DFT results

r2SCAN+rVV10 (on a learned potential's structures, which DFT didn't relax again where its forces were small, with any size correction from that potential's own relaxations) gives the calcium lead iodide Ca2PbI6 [R-3m] an activation energy for iodine migration by the vacancy mechanism along the most favourable path of 0.601 eV.